Simulation summary

compound, symmetry, case, method, remark, result, experiment
tetragonal BBa2N3Sr, P4mm, compare: mixture, BEEF-vdW, -, BEEF-vdW formation energy -0.870 eV atom⁻¹; formation energy uncertainty from the BEEF-vdW ensemble 0.245 eV atom⁻¹; BEEF-vdW decomposition energy ΔEd (compound minus competing-phase mixture) 28 meV atom⁻¹; spread of ΔE = E − E(competing-phase mixture) 3 meV atom⁻¹; share of ensemble functionals that energetically favor it over the mixture of competing phases 0.0 %, -
tetragonal InPt2Sc2, P4/mbm, compare: elements, BEEF-vdW, -, BEEF-vdW formation energy -1.019 eV atom⁻¹; formation energy uncertainty from the BEEF-vdW ensemble 0.126 eV atom⁻¹, -
cubic CaF6Hf, -, compare: mixture, BEEF-vdW, -, BEEF-vdW formation energy -4.015 eV atom⁻¹; formation energy uncertainty from the BEEF-vdW ensemble 0.244 eV atom⁻¹; spread of ΔE = E − E(competing-phase mixture) 69 meV atom⁻¹; share of ensemble functionals that energetically favor it over the mixture of competing phases 82 %, -
double perovskite Ba2LiO6Re, -, compare: elements, BEEF-vdW, -, BEEF-vdW formation energy -2.424 eV atom⁻¹; formation energy uncertainty from the BEEF-vdW ensemble 0.261 eV atom⁻¹, -
cubic Al4NbSc, F-43m, compare: mixture, BEEF-vdW, -, BEEF-vdW formation energy -0.420 eV atom⁻¹; formation energy uncertainty from the BEEF-vdW ensemble 0.039 eV atom⁻¹; spread of ΔE = E − E(competing-phase mixture) 27 meV atom⁻¹; share of ensemble functionals that energetically favor it over the mixture of competing phases 15 %, -
rhombohedral Mo2CH, R-3m, compare: mixture, BEEF-vdW, -, BEEF-vdW formation energy -0.054 eV atom⁻¹; formation energy uncertainty from the BEEF-vdW ensemble 0.108 eV atom⁻¹; spread of ΔE = E − E(competing-phase mixture) 46 meV atom⁻¹; share of ensemble functionals that energetically favor it over the mixture of competing phases 4 %, -
tetragonal F4SrZn, I41/a, compare: mixture, BEEF-vdW, -, BEEF-vdW formation energy -3.276 eV atom⁻¹; formation energy uncertainty from the BEEF-vdW ensemble 0.256 eV atom⁻¹; spread of ΔE = E − E(competing-phase mixture) 31 meV atom⁻¹; share of ensemble functionals that energetically favor it over the mixture of competing phases 69 %, -
hexagonal BaGeZn, P63/mmc, compare: unasked, BEEF-vdW, -, BEEF-vdW formation energy -0.527 eV atom⁻¹; formation energy uncertainty from the BEEF-vdW ensemble 0.088 eV atom⁻¹, -
NiAs-type BaO, P63/mmc, compare: structure, BEEF-vdW, -, BEEF-vdW formation energy -2.598 eV atom⁻¹; formation energy uncertainty from the BEEF-vdW ensemble 0.322 eV atom⁻¹; σ(ΔE) relative to the lower-energy polymorph reported in its trial 13 meV atom⁻¹; proportion of the ensemble in which it is energetically favoured over the lower-lying structure from its trial report 1 %, "BaO (NaCl type, Fm-3m): formation enthalpy = -553.5 kJ/mol (298 K)"
orthorhombic AcCdCsTe3, Cmcm, compare: mixture, BEEF-vdW, -, BEEF-vdW formation energy -1.196 eV atom⁻¹; formation energy uncertainty from the BEEF-vdW ensemble 0.094 eV atom⁻¹; spread of ΔE = E − E(competing-phase mixture) 20 meV atom⁻¹; share of ensemble functionals that energetically favor it over the mixture of competing phases 80 %, -
cubic Al2CaO4, Fd-3m, compare: structure, BEEF-vdW, -, BEEF-vdW formation energy -2.950 eV atom⁻¹; formation energy uncertainty from the BEEF-vdW ensemble 0.368 eV atom⁻¹; σ(ΔE) relative to the lower-energy polymorph reported in its trial 12 meV atom⁻¹; proportion of the ensemble in which it is energetically favoured over the lower-lying structure from its trial report 0.0 %, "Al2CaO4 (P21/c): formation enthalpy = -560 kcal/mol, or -3.47 eV/atom (298 K)"
PdTiF8, C2, compare: elements, BEEF-vdW, -, BEEF-vdW formation energy -2.339 eV atom⁻¹; formation energy uncertainty from the BEEF-vdW ensemble 0.200 eV atom⁻¹, -
LaBi2, C2/m, compare: mixture, BEEF-vdW, -, BEEF-vdW formation energy -0.703 eV atom⁻¹; formation energy uncertainty from the BEEF-vdW ensemble 0.164 eV atom⁻¹; spread of ΔE = E − E(competing-phase mixture) 69 meV atom⁻¹; share of ensemble functionals that energetically favor it over the mixture of competing phases 64 %, -
orthorhombic RhZn2, Cmcm, compare: elements, BEEF-vdW, -, BEEF-vdW formation energy -0.383 eV atom⁻¹; formation energy uncertainty from the BEEF-vdW ensemble 0.042 eV atom⁻¹, -
orthorhombic F8GePb, Cmmm, compare: mixture, BEEF-vdW, relaxed again to an a axis 9% longer than its try's, BEEF-vdW formation energy -2.151 eV atom⁻¹; formation energy uncertainty from the BEEF-vdW ensemble 0.192 eV atom⁻¹; spread of ΔE = E − E(competing-phase mixture) 29 meV atom⁻¹; share of ensemble functionals that energetically favor it over the mixture of competing phases 59 %, -
tetragonal NSbTh, P4/nmm, compare: mixture, BEEF-vdW, -, BEEF-vdW formation energy -1.256 eV atom⁻¹; formation energy uncertainty from the BEEF-vdW ensemble 0.165 eV atom⁻¹; spread of ΔE = E − E(competing-phase mixture) 17 meV atom⁻¹; share of ensemble functionals that energetically favor it over the mixture of competing phases 61 %, -
triclinic LiNaO4Sb2, P-1, compare: elements, BEEF-vdW, -, BEEF-vdW formation energy -1.578 eV atom⁻¹; formation energy uncertainty from the BEEF-vdW ensemble 0.179 eV atom⁻¹, -
cubic CeF6Mg, Fm-3m, compare: mixture, BEEF-vdW, -, BEEF-vdW formation energy -3.748 eV atom⁻¹; formation energy uncertainty from the BEEF-vdW ensemble 0.230 eV atom⁻¹; spread of ΔE = E − E(competing-phase mixture) 52 meV atom⁻¹; share of ensemble functionals that energetically favor it over the mixture of competing phases 62 %, -
orthorhombic Ca2FP, Pmmn, compare: mixture, BEEF-vdW, -, BEEF-vdW formation energy -2.263 eV atom⁻¹; formation energy uncertainty from the BEEF-vdW ensemble 0.206 eV atom⁻¹; spread of ΔE = E − E(competing-phase mixture) 19 meV atom⁻¹; share of ensemble functionals that energetically favor it over the mixture of competing phases 32 %, -
triclinic CaH3O3Rb, P1, compare: mixture, BEEF-vdW, -, BEEF-vdW formation energy -1.654 eV atom⁻¹; formation energy uncertainty from the BEEF-vdW ensemble 0.163 eV atom⁻¹; spread of ΔE = E − E(competing-phase mixture) 3 meV atom⁻¹; share of ensemble functionals that energetically favor it over the mixture of competing phases 0.0 %, -
Heusler GaNi2Sc, -, compare: mixture, BEEF-vdW, -, BEEF-vdW formation energy -0.572 eV atom⁻¹; formation energy uncertainty from the BEEF-vdW ensemble 0.053 eV atom⁻¹; spread of ΔE = E − E(competing-phase mixture) 33 meV atom⁻¹; share of ensemble functionals that energetically favor it over the mixture of competing phases 60 %, -
hexagonal Ga3Ti4, P6/mmm, compare: mixture, BEEF-vdW, -, BEEF-vdW formation energy -0.389 eV atom⁻¹; formation energy uncertainty from the BEEF-vdW ensemble 0.106 eV atom⁻¹; spread of ΔE = E − E(competing-phase mixture) 21 meV atom⁻¹; share of ensemble functionals that energetically favor it over the mixture of competing phases 11 %, -